crystal	space group	system	functional	remark	surface energy per unit area [J/m^2]
YTaN2O	Pmc21	(010) slab, 6.1 Å thin film	hybrid DFT (HSE06)	-	0.71
Ni3AgAl4	P4/mmm	(110) slab, 4.1 Å thin film	SevenNet-l3i5 (machine-learned potential)	-	1.32
CuAl5	Pmmm	(110) slab, 6.7 Å thin film	MACE-MPA-0 (machine-learned potential)	-	0.73
Sr6Sb3O2	I4/mmm	(101) slab, 9.7 Å thin film	HISS	doubtful: it includes the strain energy of another functional's geometry	0.55
USbSe	P4/nmm	(100) slab, 4.1 Å thin film	DFT (PBEsol)	-	0.83
double perovskite NaBa2O6I	-	(110) slab, 11.7 Å thin film	hybrid DFT (HSE06)	-	0.80
V2O3	C2/m	(001) slab, 12.9 Å thin film	HISS	doubtful: it includes the strain energy of another functional's geometry	-4.15
mitrofanovite Pt3Te4	-	(11-20) slab, 6.0 Å thin film	MS-B86bl	doubtful: it includes the strain energy of another functional's geometry	0.88